Simulation summary

Ba3Ti2SnO9 (Cmmm), -2.4% uniaxial deformation along [100]
functional: r2SCAN+D3(BJ)-ATM
remark: doubtful
directional harmonic mean hole mass ⟨1/mh*⟩⁻¹: 1.112 m0

Ta3VO10 (Pm), +0.8% isotropic strain within the (001) plane
functional: PBEsol
directional harmonic mean hole mass ⟨1/mh*⟩⁻¹: 2.245 m0

w-BN (P63mc)
functional: PBE
directional harmonic mean hole mass ⟨1/mh*⟩⁻¹: 0.696 m0

PtPdSe2S2, nanosheet, +0.8% in-plane biaxial strain
functional: AM05
remark: doubtful
directional harmonic mean hole mass ⟨1/mh*⟩⁻¹: 1.940 m0

Ga2Al3P4As (R3m)
functional: PBEsol
directional harmonic mean hole mass ⟨1/mh*⟩⁻¹: 0.305 m0
G_VRH: 46.73 GPa
isotropic Young's modulus in the Voigt–Reuss–Hill (VRH) scheme: 118.0 GPa
elastic constant C11: 153.8 GPa
elastic constant C12: 51.72 GPa

PbCdTe2 (P3m1)
functional: PBEsol
remark: doubtful
directional harmonic mean hole mass ⟨1/mh*⟩⁻¹: 0.438 m0

HfSSe (R3m), +1% uniaxial deformation along [1-100]
functional: PBE+D3(BJ)
directional harmonic mean hole mass ⟨1/mh*⟩⁻¹: 0.340 m0

BiNbO4 (Cmmm)
functional: mBJ
directional harmonic mean hole mass ⟨1/mh*⟩⁻¹: 0.403 m0

MoO3 (Pna2_1), sheared by +1.5% between the [001] and [010] axes
functional: RPBE
remark: doubtful
directional harmonic mean hole mass ⟨1/mh*⟩⁻¹: 3.530 m0

TiSiC2 (P3m1), +3% biaxial strain in (0001), no Poisson relaxation
functional: r2SCAN
directional harmonic mean hole mass ⟨1/mh*⟩⁻¹: 0.634 m0
strain energy: 26.98 meV atom⁻¹
mean in-plane stress (negative in compression): 12.23 GPa

Cs4PdNiSb4 (C2/m)
functional: PBEsol
remark: doubtful
directional harmonic mean hole mass ⟨1/mh*⟩⁻¹: 1.348 m0

Zn2SSe (P3m1)
functional: PBEsol
directional harmonic mean hole mass ⟨1/mh*⟩⁻¹: 0.320 m0